{"formula": "intermetallic SrLaPt4", "sg": "C2/m", "xc": "SG4", "density of states within about 0.4 eV of the Fermi level [states/eV per atom]": 0.651}
{"formula": "wurtzite GaAs", "sg": "P6_3mc", "case": "+4.5% shear strain between [0001] and [11-20]", "xc": "PET-MAD-S 1.6 (machine-learned potential)", "energy relative to the unstrained cell [meV/atom]": 4.790, "shear stress [GPa]": 1.510}
{"formula": "cobalt molybdenum nitride (CoMoN2)", "sg": "P6_3/mmc", "xc": "DFT-HSE06", "volume [Å³/atom]": 9.5}
{"formula": "HfO2", "sg": "P42/nmc", "experiment": "HfO2 (phase not stated): band gap = 5.6 eV (approximate, gate dielectric)", "xc": "DFT-PBEsol", "calculated band gap [eV]": 4.59}
{"formula": "Cd3HgSeTe3", "sg": "R3m", "xc": "DFT-PBEsol", "elastic constant C44 [GPa]": 12.16, "Poisson's ratio (Hill average)": 0.353, "longitudinal speed of sound in a polycrystal [km/s]": 3.129, "transverse speed of sound in a polycrystal [km/s]": 1.491, "elastic Debye temperature [K]": 156.1}
{"formula": "Mg2Ni4AsP3", "sg": "Amm2", "xc": "v2-sregTM", "density of states within about 0.2 eV of the Fermi level [states/eV per atom]": 0.436}
{"formula": "intermetallic CoNi3Pt2", "sg": "P3m1", "xc": "PBEsol+SOC", "density of states within about 0.2 eV of the Fermi level [states/eV per atom]": 1.436, "largest spin moment on one atom [μB]": 1.789, "largest orbital moment on one atom, in size [μB]": 0.104}
{"formula": "MgTi2Ir", "sg": "Fm-3m", "xc": "DFT-PBEsol", "formation energy [eV/atom]": -0.33}
{"formula": "LuGaB2O6", "sg": "R-3", "xc": "PBEsol+D3", "remark": "doubtful: it includes the strain energy of another functional's geometry", "formation energy [eV/atom]": -2.71}
{"formula": "NaAsSe2", "sg": "R-3m", "xc": "vdW-DF-cx", "bulk modulus [GPa]": 41}
{"formula": "zirconium molybdenum nickel silicide (ZrMoNiSi3)", "sg": "Amm2", "xc": "DFT-HSE06", "bulk modulus [GPa]": 162}
{"formula": "indium aluminum antimonide (InAl3Sb4)", "sg": "P-43m", "case": "at 2 GPa", "xc": "PET-OMat-S (machine-learned potential)", "mean lattice thermal conductivity at 300 K [W/(m K)]": 14.55, "mean lattice thermal conductivity at 300 K with a single isotope of each element [W/(m K)]": 14.66}
{"formula": "intermetallic Ti3W2", "sg": "R-3m", "xc": "EAM (force field)", "volume [Å³/atom]": 17.0}
{"formula": "palladium carbide (PdC2)", "sg": "Pa-3", "xc": "DFT-r2SCAN", "calculated band gap [eV]": 0.00}
{"formula": "lithium vanadium telluride (Li3VTe4)", "sg": "P-43m", "xc": "RS-DDH", "calculated smallest direct gap [eV]": 2.664}
{"formula": "magnesium mercury zinc sulfide (MgHg2Zn3S6)", "sg": "P3m1", "case": "at 1.5 GPa", "xc": "DFT-r2SCAN", "lowest optical phonon at the zone centre (negative if imaginary) [cm⁻¹]": 18.93}